DFT results

Calculations on the aqueous cleavage of the Si-O bond of Si(OSiH3)3-OH (a cluster model of SiO2) by NH3 (3 further explicit waters, etchant at 1 mol/L, associative path) with ωB97M-V/SMD//B3LYP-D4 (remark: this method missed its lab check) yield a gas-phase electronic contribution to ΔG‡ at 25 °C of 33.5 kJ/mol, a continuum solvation correction ΔΔG_solv to the free-energy barrier at 25 °C of 19.6 kJ/mol, a ZPE part of the Gibbs barrier (25 °C) of 9.9 kJ/mol, a thermal enthalpy part of the Gibbs energy barrier at 25 °C of -12.5 kJ/mol and an entropic contribution (−TΔS‡) to the Gibbs free energy of activation at 25 °C of 84.1 kJ/mol.